1. amorphous InGaZnO<sub>4</sub> with a low mass density of 5.24 g cm⁻³, O atom (bonded to 3 In and 1 Ga at 1.86 to 2.36 Å), no defects, quench #5: LAK on r²SCAN geometries (remark: such values missed their lab check; a learned potential made the glass) NQCC C_Q for ¹⁷O 2.16 MHz